DFT results

orthorhombic Al₃As₂Sb (Imm2), +3% biaxial strain in the (010) plane by PBEsol+D3 → computed band-gap energy 1.06 eV
Pt5Pd (P4/mmm) by HSEsol → computed band-gap energy 0.00 eV
rhombohedral Ca₂AuO₂I (R3̄m) by r²SCAN → computed band-gap energy 2.57 eV
rhombohedral Mg₂RhIn₃ (R3̄m) by HSE → computed band-gap energy 0.00 eV
ScGa2N3 (Immm), on the lattice of ScIn2N3 by r²SCANh → computed band-gap energy 1.18 eV
monoclinic Sr₂InBiO₆ (C2/m) by DD-PBE0+SOC → computed band-gap energy 2.40 eV
tetragonal SrCu₂O₂ (I4₁/amd), +1.6% uniaxial strain along [110] by HSE → computed band-gap energy 3.13 eV [lab value: unstrained SrCu2O2 (I41/amd): band gap = 3.3 eV (298 K)]
Hf5SnSe12 (F222) by GGA-PBEsol (remark: doubtful: the gap is so narrow that the bands may be crossed or inverted) → computed band-gap energy 0.05 eV